Simulation summary

We ran transition-state theory on optB88-vdW//r2SCAN+rVV10 on the reaction C4H11OSi* + H2O → SiMe3(OMe) + OH* at a full inhibitor layer of methoxytrimethylsilane (bound by SiMe3(OMe) → SiC4H11O* + ½ H2; 2.5 per nm²) on bare Ru(0001) (1.57 nm² cell, gas at 10 Pa) (remark: r2SCAN+rVV10 missed its lab check on layers' densities and losses; includes a rearrangement of the surface; some of the layer's molecules broke further as it was packed; the loss may only thin the layer) and found that its log10 of the site-normalized net reaction rate in s⁻¹ at 150 °C, with competing channels neglected is -2.3, its log10 of the site-normalized net reaction rate in s⁻¹ at 250 °C, with competing channels neglected is -1.5, its log10 of the site-normalized net reaction rate in s⁻¹ at 350 °C, with competing channels neglected is -0.9 and its log10 of the site-normalized net reaction rate in s⁻¹ at 450 °C, with competing channels neglected is -0.5.
We ran transition-state theory on optB88-vdW//r2SCAN+rVV10 on the reaction Ru(tmm)(CO)3 → Ru(tmm)(CO)2* + CO (Ru(tmm)(CO)3 = tricarbonyl(trimethylenemethane)ruthenium) on β-Si3N4(0001) slab carrying 6.0 OH and 6.0 NH surface groups per nm² (1.50 nm² slab cell, gas phase at 10 Pa) (remark: r2SCAN+rVV10 missed its lab check on sticking probabilities; the slab has a lower form; with estimated vibrations) and found that its log10 of the site-normalized net reaction rate in s⁻¹ at 150 °C, with competing channels neglected is -12.0, its log10 of the site-normalized net reaction rate in s⁻¹ at 250 °C, with competing channels neglected is -9.8, its log10 of the site-normalized net reaction rate in s⁻¹ at 350 °C, with competing channels neglected is -8.2 and its log10 of the site-normalized net reaction rate in s⁻¹ at 450 °C, with competing channels neglected is -7.0.
We ran transition-state theory on optB88-vdW//r2SCAN+rVV10 on the reaction MoOCl3* + H2 → MoHCl3(OH)* on amorphous SiO2 with 4.1 OH per nm², carrying the product of O-H* + MoOCl4 → O-MoOCl3* + HCl (1.45 nm² slab cell, gas phase at 10 Pa) (remark: not checked against measurements; one patch of a glass that a learned potential made; the product can fall back, so it assumes a further step that takes 1 s; the slab has a lower form; with estimated vibrations) and found that its log10 of the site-normalized net reaction rate in s⁻¹ at 150 °C, with competing channels neglected is -25.6, its log10 of the site-normalized net reaction rate in s⁻¹ at 250 °C, with competing channels neglected is -22.9, its log10 of the site-normalized net reaction rate in s⁻¹ at 350 °C, with competing channels neglected is -21.1 and its log10 of the site-normalized net reaction rate in s⁻¹ at 450 °C, with competing channels neglected is -19.7.
When the reaction [C5HF6O2]* + Ru(tmm)(CO)3 → [C5HF6O2]Ru(tmm)(CO)2* + CO (Ru(tmm)(CO)3 = tricarbonyl(trimethylenemethane)ruthenium) at a full inhibitor layer of hexafluoroacetylacetone (enol) (bound by Hhfac → C5HO2F6* + ½ H2; 2.8 per nm²), less one molecule per cell, on clean TiN(100) (1.78 nm² slab cell, gas phase at 10 Pa) is calculated with transition-state theory on rev-vdW-DF2//r2SCAN+rVV10 (remark: not checked against measurements; a structure isn't fully relaxed; from a constrained structure, not a true saddle; its electronic state is in doubt; the final products' energy is unknown; with estimated vibrations), the log10 of the site-normalized net reaction rate in s⁻¹ at 150 °C, with competing channels neglected is -37.9, the log10 of the site-normalized net reaction rate in s⁻¹ at 250 °C, with competing channels neglected is -31.1 and the log10 of the site-normalized net reaction rate in s⁻¹ at 350 °C, with competing channels neglected is -26.5.
When the reaction HfCp(NMe2)3 → Hf(C5H5)(NMe2)2* + NMe2* (HfCp(NMe2)3 = (cyclopentadienyl)tris(dimethylamido)hafnium) at a full inhibitor layer of acetylacetone (enol) (bound by Hacac → C5H7O2* + ½ H2; 2.7 per nm²) on bare W(110) (1.48 nm² cell, gas at 10 Pa) is calculated with transition-state theory on r2SCAN+rVV10 (remark: not checked against measurements; from a constrained structure, not a true saddle; the final products' energy is unknown; with estimated vibrations), the log10 of the site-normalized net reaction rate in s⁻¹ at 150 °C, with competing channels neglected is -72.8, the log10 of the site-normalized net reaction rate in s⁻¹ at 250 °C, with competing channels neglected is -60.3 and the log10 of the site-normalized net reaction rate in s⁻¹ at 350 °C, with competing channels neglected is -51.7.
When the reaction MoOCl4 → MoOCl3* + Cl* at a full inhibitor layer of 3-hexyne (bound by hexyne → C6H9* + ½ H2; 3.3 per nm²), less one molecule per cell, on Mo (110), bare (1.54 nm² slab cell, gas phase at 10 Pa) is calculated with transition-state theory on rev-vdW-DF2//r2SCAN+rVV10 (remark: not checked against measurements; an upper limit; other bonds change too; with estimated vibrations), the log10 of the site-normalized net reaction rate in s⁻¹ at 250 °C, with competing channels neglected is 4.2, the log10 of the site-normalized net reaction rate in s⁻¹ at 400 °C, with competing channels neglected is 4.1 and the log10 of the site-normalized net reaction rate in s⁻¹ at 550 °C, with competing channels neglected is 4.1.
We ran transition-state theory on optB88-vdW//r2SCAN+rVV10 on the reaction Ru(EtCp)2 → C14H17Ru* + H* (by C-H scission; Ru(EtCp)2 = bis(ethylcyclopentadienyl)ruthenium) at a full inhibitor layer of butylamine (bound by BuNH2 → C4H10N* + ½ H2; 6.1 per nm²), less one molecule per cell, on bare Cu(111) (1.48 nm² cell, gas at 10 Pa) (remark: not checked against measurements; an unconfirmed saddle; assumes that the H is carried off; with estimated vibrations) and found that its log10 of the site-normalized net reaction rate in s⁻¹ at 150 °C, with competing channels neglected is -16.5, its log10 of the site-normalized net reaction rate in s⁻¹ at 250 °C, with competing channels neglected is -13.4 and its log10 of the site-normalized net reaction rate in s⁻¹ at 350 °C, with competing channels neglected is -11.3.
We ran transition-state theory on HSE06-D3(BJ)//r2SCAN+rVV10 on the reaction [C2H2N3]* + Hf(NMe2)4 → NMe2* + [C2H2N3]Hf(NMe2)3* (Hf(NMe2)4 = tetrakis(dimethylamido)hafnium) at a full inhibitor layer of 1,2,4-triazole (bound by triazole + OH* → C2H2N3* + H2O; 4.2 per nm²) on a-HfO2 with a surface OH coverage of 6.7 per nm² (1.19 nm² slab cell, gas phase at 10 Pa) (remark: not checked against measurements; an unconfirmed saddle; one patch of a glass that a learned potential made; the product can fall back, so it assumes a further step that takes 1 s; with estimated vibrations) and found that its log10 of the site-normalized net reaction rate in s⁻¹ at 150 °C, with competing channels neglected is -10.1, its log10 of the site-normalized net reaction rate in s⁻¹ at 250 °C, with competing channels neglected is -12.2 and its log10 of the site-normalized net reaction rate in s⁻¹ at 350 °C, with competing channels neglected is -13.6.
We ran transition-state theory on rev-vdW-DF2//r2SCAN+rVV10 on the reaction Si(nPr)Cl3 → SiC3H7Cl2* + Cl* (Si(nPr)Cl3 = trichloro(propyl)silane) on amorphous Al2O3 with 7.2 OH per nm² (1.11 nm² cell, gas at 10 Pa) (remark: this method missed its lab check on sticking probabilities; includes a surface proton's move; one patch of a glass that a learned potential made; other bonds change too; the product can fall back, so it assumes a further step that takes 1 s; the slab has a lower form; with estimated vibrations) and found that its log10 of the site-normalized net reaction rate in s⁻¹ at 150 °C, with competing channels neglected is 0.6, its log10 of the site-normalized net reaction rate in s⁻¹ at 250 °C, with competing channels neglected is -1.9, its log10 of the site-normalized net reaction rate in s⁻¹ at 350 °C, with competing channels neglected is -4.0 and its log10 of the site-normalized net reaction rate in s⁻¹ at 450 °C, with competing channels neglected is -5.6.